Simulation summary

At the rev-vdW-DF2 level, the reaction Mo(EtCp)* + H* → Mo* + EtCpH* on Mo(110) (EtCpH: 1-ethylcyclopentadiene) (remark: the saddle is only one stage's, and another may be higher; DFT didn't follow the whole path) shows a Mo-C distance in the transition state (breaking bond) of 2.89 Å, a C-H distance in the transition state (forming bond) of 1.10 Å, a magnitude of the transition state's imaginary frequency (rigid slab) of 109 cm-1, a net Bader charge on the adsorbate in the transition state of -1.09 e and a zero-point correction to the forward barrier of 0.11 eV.